Calculated properties

Task: estimate the r2SCAN+rVV10 result for vanadium substituting for tungsten (site 2 of 2) in TaNbW₂Se₈ (space group P3m1, no. 156) (1 of 8 replaced).
Answer: a-axis lattice constant 3.382 Å, lattice constant c 25.97 Å, mean dopant-site bond length (CN = 6) 2.504 Å and ΔV_atom/V_atom -0.117 %

Task: estimate the PBEsol result for ZnSnSb2 (space group I-42d).
Answer: a-axis lattice constant 6.277 Å, lattice constant c 12.62 Å, volumetric mass density 5.713 g/cm3, average distance from each atom to its closest neighbor 2.676 Å and mean nearest-neighbour (NN) distance of zinc for a coordination number of 4 2.625 Å
When it is measured, a = 6.273, c = 12.546 Å (chalcopyrite, 298 K) and the density is 5.752 g/cm³ (chalcopyrite, X-ray).

Task: estimate the r²SCAN result for In substituting for Au in Ni4AuS8 (space group F-43m) (1 in 4).
Answer: a-axis lattice constant 9.676 Å, mean dopant-site bond length (CN = 4) 2.420 Å and ΔV_atom/V_atom 1.223 %

Q: What does HSE06 give for bismuth substituting for sulfur (site 3 of 3) in wurtz-stannite AgCd₂GaS₄ (1 of 16 replaced)?
A: The a-axis lattice constant is 8.248 Å, the b lattice parameter is 7.022 Å, the lattice constant c is 6.715 Å, the mean dopant-site bond length (CN = 4) is 2.805 Å and the ΔV_atom/V_atom is 2.657 %.

Task: estimate the r²SCAN result for HfZrNi₄ (space group F4̄3m, no. 216).
Answer: a-axis lattice constant 6.890 Å

Task: estimate the HSE06 result for nickel substituting for aluminum in AgZn₂AlSe₄ (space group I4̄2m, no. 121) (1 of 5 replaced).
Answer: a-axis lattice constant 5.821 Å, lattice constant c 11.26 Å, mean dopant-site bond length (CN = 4) 2.356 Å and ΔV_atom/V_atom -0.462 %

Q: What does PBEsol give for Y₂Rh₃PdGa₄ (space group C222, no. 21)?
A: The a-axis lattice constant is 5.822 Å, the b lattice parameter is 5.846 Å and the lattice constant c is 10.28 Å.

Q: What does r²SCAN give for iron substituting for aluminum in CoPtNiAl (space group Cm, no. 8) (1 of 9 replaced)?
A: The a-axis lattice constant is 4.682 Å, the b lattice parameter is 2.705 Å, the lattice constant c is 8.248 Å, the mean dopant-site bond length (CN = 12) is 2.626 Å and the ΔV_atom/V_atom is -0.367 %.

Q: What does r²SCAN give for Ba₄GaTaO₈ (space group Cmmm, no. 65)?
A: The a-axis lattice constant is 5.759 Å, the b lattice parameter is 13.26 Å and the lattice constant c is 5.750 Å.

Q: What does PBEsol give for lithium substituting for nickel (site 3 of 5) in CoPd₂Ni₅ (space group R3m, no. 160) (Li doping level: 5%)?
A: The a-axis lattice constant is 2.565 Å, the lattice constant c is 49.13 Å, the mean dopant-site bond length (CN = 12) is 2.519 Å and the ΔV_atom/V_atom is 0.276 %.

Task: estimate the r²SCAN result for silicon substituting for aluminum in La₃TiAlS₇ (space group P6₃, no. 173) (1 of 4 replaced).
Answer: a-axis lattice constant 10.27 Å, lattice constant c 6.012 Å, mean dopant-site bond length (CN = 4) 2.128 Å and ΔV_atom/V_atom -1.382 %

Task: estimate the r²SCAN result for FePt₂Ni (space group C2/m, no. 12).
Answer: a-axis lattice constant 5.452 Å, b lattice parameter 5.455 Å, lattice constant c 3.639 Å, volumetric mass density 15.49 g/cm3, average distance from each atom to its closest neighbor 2.651 Å and mean nearest-neighbour (NN) distance of nickel for a coordination number of 12 2.676 Å
As measured, FePt2Ni (ferronickelplatinum, P4/mmm) has a density of 15.39 g/cm³ (calculated from X-ray cell).

Q: What does PBEsol give for Hf2Fe2Zn (space group P4/mbm)?
A: The a-axis lattice constant is 6.347 Å and the lattice constant c is 3.762 Å.

Task: estimate the rVV10 result for Rh substituting for Te (site 2 of 3) in α-As2Te3 (space group C2/m) (1 in 18).
Answer: a-axis lattice constant 13.67 Å, b lattice parameter 4.121 Å, lattice constant c 10.54 Å, mean dopant-site bond length (CN = 5) 2.629 Å and ΔV_atom/V_atom -4.035 %

Task: estimate the r²SCAN result for cobalt substituting for aluminum in Ta₂AlC MAX phase (1 of 8 replaced).
Answer: a-axis lattice constant 3.074 Å, lattice constant c 13.90 Å, mean dopant-site bond length (CN = 12) 2.946 Å and ΔV_atom/V_atom -0.427 %

Task: estimate the r²SCAN result for cadmium substituting for tin in Ba₅Al₅Sn (space group P6̄m2, no. 187) (1 of 4 replaced).
Answer: a-axis lattice constant 6.069 Å, lattice constant c 11.28 Å, mean dopant-site bond length (CN = 5) 3.609 Å and ΔV_atom/V_atom 0.452 %